Computed values

CCSD(T)//ωB97X-D3(BJ) gives the gas-phase dissociative ionization e⁻ + Si(OMe)2 → Si(OMe)⁺ + OCH3 + 2 e⁻ (remark: not checked against measurements) a thermodynamic threshold (T = 0 K) of 11.04 eV.
HSE06 ΔSCF on r2SCAN geometries predicts that Ga on Hf's site next to a vacancy of O in HfZrO4 (space group Pc) (polar orthorhombic phase, Hf and Zr in alternate (001) planes, charge -1, on the O site with 2 Hf at 2.04 to 2.14 Å and 1 Zr at 2.17 Å, atom: Hf with 6 O at 2.01 to 2.24 Å, 2.2 Å from the defect) (remark: such values missed their lab check, which had only other elements; the frozen core may make Hf's shifts 10 to 20% too large) has a Hf 4f XPS chemical shift relative to the defect-free host of -0.20 eV.
DD-r2SCAN predicts that a Te dopant on an O site in monoclinic gallium oxide (on the O site with 3 Ga neighbours at a mean 1.91 Å, net spin 0 μB at charge +2 and 1 μB at charge +1) (remark: one charge is never the lowest (negative U)) has a configuration-coordinate difference ΔQ between the q = +2 and q = +1 equilibrium geometries of 4.96 amu^½ Å and a ΔR$_{max}$ between charge states +2 and +1 of 0.63 Å.
r²SCAN predicts that the N interstitial neighboring a substitutional Sb impurity in silicon (net spin 0 μB at charge +2 and 1 μB at charge +1) (remark: one charge would lose its carrier to a band; such barriers missed their lab check, and real ones can be far lower) has a classical hole capture barrier at charge +1 from the configuration coordinate diagram of 0.09 eV and a hole capture barrier from Marcus theory (initial charge state +1) of 0.09 eV.
GGA-PBEsol gives the band of the Si-H stretch of SiH3 bonded to Si (the higher in wavenumber of 2 such; one mode per cell) at the reacting site after the step Si2H6(g) → Si2H5* + H* (at the two atoms of one dimer (bare Si and bare Si)) on clean Si0.25Ge0.75(001)-2×1 (2.5 nm² cell) (remark: the product may have lower forms) a harmonic frequency ω of 2114 cm^-1.
r2SCAN+rVV10 with PBEsol's Born charges and ε∞ gives the rutile modification of TiO$_{2}$ ((110) film strained 50% of the way to the lattice of RuO2, space group Cmm2, the ideal rutile cell's axes a ≤ b, single domain at 0 K and fixed strain) (remark: this method missed its lab check; functionals disagree on how polar it is; the cell is polar, so this may be a frozen ferroelectric's response; undoped rutile TiO2 comes out much too soft) an average static permittivity ⟨ε$_{s}$⟩ of 376, a through-thickness static relative permittivity of 411, a static k-value in the a direction of 312, an ε$_{b}$(0) of 312 and a static dielectric tensor component ε$_{cc}$ of 500.
transition-state theory on rev-vdW-DF2//r2SCAN+rVV10 gives the reaction HfCl4 → HfCl3* + Cl* at a full inhibitor layer of butanethiol (bound by BuSH → C4H9S* + H*; 2.5 per nm²), less one molecule per cell, on pristine TiC(100) (1.21 nm² cell, gas at 10 Pa) (remark: not checked against measurements; with estimated vibrations) an E$_{a}$(from adsorbed state, 250 °C) in the Arrhenius rate law of 1.20 eV, a log k (base 10, k in s⁻¹) for the surface reaction from the adsorbed state at 250 °C of 1.5, a log10(k$_{rev}$/s⁻¹) at 250 °C of 11.7 and a lg(r$_{f}$ / s⁻¹) per site, reverse reaction excluded, T = 250 °C of 1.5.
HSE gives Ga$_{0.75}$Sc$_{0.25}$N (wurtzite), B content 2.08% of cation sites (stress-free, one quasi-random Ga35Sc12BN48 cell) (remark: not checked against measurements) a thickness-mode electromechanical coupling coefficient kt² of 6.8 %.
r2SCAN on PBEsol geometries predicts that Ir randomly substituted for Si in iridium monosilicide (space group Pnma, No. 62) (6.0 per 100 lattice sites, or 12% of the Si sites) (remark: a cell changed shape, which a film might not allow) has an approx. Si share of PDOS(E$_{F}$) of 8 % and an approx. Ir share of PDOS(E$_{F}$) of 92 %.
HSE predicts that an Os dopant on a Zr site in m-zirconia (in its lowest form at each charge) (remark: the supercell may bias an open shell's anisotropy; not checked against measurements) has a linear strain dependence of the formation energy under in-plane biaxial tension on (001), defect charge +1, Fermi level pinned at the valence band edge of 156 meV/% and a formation energy strain slope, uniaxial tension ∥ [100], q = +1, E$_{F}$ − E$_{VBM}$ = 0 of 43 meV/%.
PBEsol (partly with r2SCAN force constants) + T-matrix and Boltzmann transport gives Ga on Al's site in alpha-Al2O3 (space group R-3c) (neutral, 1e20 defects/cm³, averaged over directions) (remark: the same calculation in r2SCAN missed its lab check) a lattice thermal conductivity κ$_{L}$ at 300 K in the mass-only approximation for defect scattering of 31.9 W/(m K) and a κ$_{L}$ (300 K, defect IFC perturbation only) of 36.0 W/(m K).
LAK ΔSCF on r2SCAN geometries gives an O atom (of a hydroxyl; neighbours In at 2.17 Å (which has 6 O), In at 2.26 Å (5 O), In at 2.46 Å (6 O); H at 0.988 Å; 0.99 Å from the defect) at interstitial H (charge -1; as a hydroxyl; nearest metals Zn at 2.5 Å, In at 2.6 Å, In at 2.6 Å, Zn at 2.9 Å and Ga at 3.0 Å) in a-InGaZnO (In:Ga:Zn = 2:2:1) (remark: a learned potential made the glass; metals trap two of the electrons, and in HSE06 such forms are almost never as stable as charge +1; includes a lasting rearrangement of the glass; without the cell's charged background, about 0.2 eV higher per unit of positive charge) an O 1s BE shift vs. mean O BE of the defect-free film of 0.94 eV.
r2SCAN+rVV10 predicts that RuAl(110) slab, initially bare, with Br surface coverage of 12.0 atoms per square nanometre (1.00 nm² cell) (remark: a rebuilt layer, which a real surface needn't reach; from a provisional projection; r2SCAN+rVV10's magnetism here may be an artefact) has a mean Br-Ru ICOHP (added Br bonded to 1 Al and 2 Ru) of -1.61 eV, a mean Br-Ru bond order ICOBI (added Br bonded to 1 Al and 2 Ru) of 0.28, a mean Br-Al ICOHP (added Br bonded to 1 Al and 2 Ru) of -4.19 eV and a mean Br-Al bond order ICOBI (added Br bonded to 1 Al and 2 Ru) of 0.54.
r2SCAN+SOC predicts that barium monogermanide (space group Cmcm, No. 63) (r2SCAN structure, axes c < a < b) has a Sharvin conductance per unit area through the (001) plane of 0.141 ×10¹⁵ S/m², a Sharvin conductance per unit area through the (100) plane of 0.0964 ×10¹⁵ S/m², a Sharvin conductance per unit area through the (010) plane of 0.0445 ×10¹⁵ S/m², a Sharvin conductance per unit area through the (110) plane of 0.0931 ×10¹⁵ S/m², a Sharvin conductance per unit area through the (101) plane of 0.127 ×10¹⁵ S/m² and a Sharvin conductance per unit area through the (011) plane of 0.134 ×10¹⁵ S/m².
rev-vdW-DF2 predicts that one Si adatom on bare c-TaN(100) (distorted) (remark: the adatom is metastable, as it's lower once it enters or rearranges the surface; a soft, vacancy-free slab, unlike the real crystal) has a closest N separation at the energetically most favourable adsorption site of 1.87 Å, an adsorption height at the most stable site, measured from the clean surface's topmost atom of 1.31 Å, a Bader charge in the ground-state adsorption site of 0.08 e and an unsigned Hirshfeld spin moment of the adatom in its ground-state adsorption site of 0.00 μB.
DD-r2SCAN gives a Mg dopant on a Si site in α-quartz silica (space group P3$_{2}$21, No. 154) (net spin 0 μB at charge 0 and 1 μB at charge -1) (remark: it has rearranged away from the named sites; a lower electronic state was found; such values missed their lab check) a Franck–Condon shift d$_{FC}$ in charge state 0, from the geometry of charge state -1 of 3.51 eV and a Franck–Condon shift d$_{FC}$ in charge state -1, from the geometry of charge state 0 of 6.43 eV.
r²SCAN gives a Zn atom (bonded to 4 O; 3.78 Å from the defect) at interstitial H (charge -1; as a hydroxyl; nearest metals In at 2.7 Å, In at 2.7 Å, In at 2.9 Å, In at 3.1 Å and Zn at 3.1 Å) in In-Zn-O in the amorphous phase (In:Zn at. ratio 1:1) (remark: such values missed their lab check; a learned potential made the glass; it may ionize in a larger cell; metals trap two of the electrons, and in HSE06 such forms are almost never as stable as charge +1; includes a lasting rearrangement of the glass) an electric quadrupole interaction constant C_Q(⁶⁷Zn) of 9.3 MHz and a quadrupolar asymmetry of 0.73.
ωB97M-V//ωB97X-D3(BJ) gives the gas-phase dissociative ionization e⁻ + CFBr2 → CBr2⁺ + F + 2 e⁻ (remark: not checked against measurements) a thermodynamic threshold (T = 0 K) of 13.05 eV.
r2SCAN-D4//ωB97X-D3(BJ) gives the homogeneous gas reaction in which Ta(CH$_{3}$)$_{3}$Cl$_{2}$ and SiH$_{2}$Cl$_{2}$ swap ligands to yield Ta(CH$_{3}$)$_{2}$Cl$_{3}$ and SiH$_{2}$ClCH$_{3}$ (remark: not checked against measurements) a heat of reaction ΔH at 298 K of -70.4 kJ mol⁻¹.
rev-vdW-DF2 predicts that the reaction cyclo[CH(CH3)CH2CH2CH2CH2]* → cyclo[C(CH3)CH2CH2CH2CH2]* + H* on Ir(111) (remark: not checked against measurements) has a reaction energy relative to isolated adsorbed species, without coadsorbate interactions of 0.02 eV.
r2SCAN-D4//ωB97X-D3(BJ) gives the gas-phase dissociative electron attachment e⁻ + In(OiPr) → In⁻ + OiPr (remark: not checked against measurements; an atom's spin-orbit lowering may be too small) a thermodynamic threshold (T = 0 K) of 2.92 eV.
HSE gives a Si dopant on a Se site in 2H-tungsten diselenide (space group P6$_{3}$/mmc, No. 194) a (0/-) thermodynamic transition level above the valence band edge of 0.57 eV and a (0/-) thermodynamic transition level below the conduction band edge of 0.95 eV.
r²SCAN gives Co segregated to the coincidence interface between Cu(001) and TiN(001) (substituting for Cu 1.3 Å from the interface plane, one solute atom per 0.83 nm², matched at 13:9 surface cells, rotated by 33.7°, TiN strained by 1.5% and 1.5%) (remark: not checked against measurements; an idealized interface, with no sites tried inside the TiN) a solute segregation energy, referenced to a substitutional site in bulk Cu (negative values favour segregation) of -0.24 eV.
HSE06 on r2SCAN geometries predicts that a Ga atom (neighbours O at 1.81, 1.84, 1.84 and 1.91 Å; nearest metal In at 2.93 Å; 2.99 Å from the defect) at interstitial H (charge 0; as H on metal; nearest metals Zn at 1.8 Å, Zn at 2.7 Å, Ga at 3.0 Å, Ga at 3.3 Å and Ga at 3.3 Å) in amorphous InGaZnO$_{4}$ (a-InGaZnO$_{4}$) (remark: a learned potential made the glass; this method's Ga and In couplings were 30 to 70% too small in two measured radicals; the isotropic part lacks core polarization; this form is never the stable one in HSE06) has an a$_{iso}$ for ⁶⁹Ga of -15.2 MHz, a smallest-magnitude ⁶⁹Ga A-tensor principal value of -14.8 MHz, a principal ⁶⁹Ga hyperfine coupling constant of intermediate magnitude of -15.3 MHz and a largest-magnitude principal component of the gallium-69 hyperfine interaction of -15.6 MHz.
RPBE//PBE0-D3(BJ) gives the gas-phase reaction ScBr3 → ScBr2 + Br (remark: not checked against measurements) a ΔH$_{rxn}$ at 298 K of 408.2 kJ mol⁻¹.
HSE06 (partly with r2SCAN force constants) + T-matrix predicts that a Se dopant on an O site in magnesium oxide (neutral) (remark: not checked against measurements) has a resonant frequency of phonon–defect scattering of 5.1 THz.
RPBE on rescaled rev-vdW-DF2 geometries predicts that In_Mo in MoSi$_{2}$(112) (tetragonal, Si-terminated, site depth 5.0 Å) (remark: the same calculation in rev-vdW-DF2 missed its lab check on pure metals) has a ΔE$_{sub}$ (In from InH$_{3}$(g) − 3/2 H$_{2}$(g), Mo to Mo(s)) of 2.91 eV.
HSE gives wurtzite-type AlN with indium substituted on 12.5% and gadolinium on 12.5% of the cation sites (stress-free, one quasi-random Al36In6Gd6N48 cell) a √(C$_{33}$^D/ρ) of 8.16 km/s.
r2SCAN molecular dynamics gives one impact of a neutral 6.8 eV Xe atom on pristine Pt(111) (incident at 45° from the normal, on a line that passes 1.09 Å from Pt at the top and 1.00 Å from Pt at the top, slab at 0 K, depths below the host's highest atom, negative above it) (remark: one trajectory, not a mean) an instantaneous slab kinetic energy (t = 118.5 fs) of 0.73 eV, an instantaneous slab kinetic energy (t = 142 fs) of 2.12 eV, an instantaneous slab kinetic energy (t = 200 fs) of 1.41 eV, an instantaneous slab kinetic energy (t = 227.9 fs) of 1.03 eV, an instantaneous slab kinetic energy (t = 255.7 fs) of 1.25 eV and an instantaneous slab kinetic energy (t = 311.6 fs) of 1.41 eV.
ωB97M-V/C-PCM//B3LYP-D4 gives the breaking of the silicon–hydrogen bond of Si(OSiH$_{3}$)$_{3}$-H, a cluster mimicking the native oxide of silicon, by H$_{3}$PO$_{4}$ in water (3 further explicit waters, etchant at 1 mol/L, associative path) (remark: this method missed its lab check) a Gibbs free energy of the reactant complex relative to the separated reactants at 25 °C of 39.5 kJ mol⁻¹, a relative Gibbs energy of the intermediate adduct (25 °C, separated reactants taken as zero) of 68.8 kJ mol⁻¹, a free energy of the second transition state (Si–H bond breaking and hydrogen transfer) with respect to the isolated reactants at 25 °C of 115.7 kJ mol⁻¹ and a Gibbs energy ΔG of the post-reactive complex relative to the reactants at infinite separation (25 °C) of -66.2 kJ mol⁻¹.
B2GP-PLYP-D3(BJ)//ωB97X-D3(BJ) gives the gas-phase dissociative electron attachment e⁻ + Cu(acac)(OH2) → Cu(OH2) + acac⁻ (acac: acetylacetonato) (remark: not checked against measurements) a thermodynamic threshold (T = 0 K) of 1.24 eV.
PBEsol on rescaled r2SCAN geometries predicts that a freestanding [0001]-oriented nanowire, 0.99 nm in diameter, of ruthenium (space group P6$_{3}$/mmc, No. 194) (24 atoms per repeat) (remark: this method missed its lab check on elements' work functions) has a Φ of 4.59 eV.